{"compound": "free-standing (010) slab of polar orthorhombic (Pca21) ZrO2 with 6 cation layers", "system": "polarization along c, HF adsorbed on both sides, 2 per side per 27 Å² surface cell", "method": "r²SCAN+rVV10", "remark": "not checked against measurements; the bare film is only metastable; sensitive to the arrangement of H", "ionization potential change ΔI compared with the bare slab (bulk valence band top to vacuum level, both faces averaged) [eV]": 0.26}
{"compound": "a free-standing (111) film of 4 cation layers cut from brookite (Pbca) TiO2", "system": "indexed on a 9.2 × 5.4 × 5.1 Å cell, with 7 H2O taken up on each face per 74 Å² cell", "method": "one-shot HSE06 on r²SCAN+rVV10 orbitals and geometries", "remark": "not checked against measurements; some molecules are loosely bound and turn easily; sensitive to the arrangement of H", "ionization potential change ΔI compared with the bare slab (bulk valence band top to vacuum level, both faces averaged) [eV]": -0.62}
{"compound": "free-standing (010) slab of polar orthorhombic (Pca21) HfO2 with 6 cation layers", "system": "polarization along c, NH3 adsorbed on both sides, 2 per side per 26 Å² surface cell", "method": "r²SCAN+rVV10", "remark": "not checked against measurements; the bare film is only metastable; sensitive to the arrangement of H", "ionization potential change ΔI compared with the bare slab (bulk valence band top to vacuum level, both faces averaged) [eV]": -3.33}
{"compound": "unsupported 5-cation-layer Hf0.5Zr0.5O2 (101) slab cleaved from the tetragonal P42/nmc phase", "system": "cations ordered in alternating Hf and Zr planes, 3 H2O added to each face of the 45 Å² surface cell, Miller indices for a 3.6 × 3.6 × 5.2 Å cell", "method": "one-shot HSE06 on r²SCAN+rVV10 orbitals and geometries", "remark": "not checked against measurements; the bare film is only metastable; it may have no barrier to the lower form; sensitive to the arrangement of H; only metastable", "ionization potential change ΔI compared with the bare slab (bulk valence band top to vacuum level, both faces averaged) [eV]": -1.16}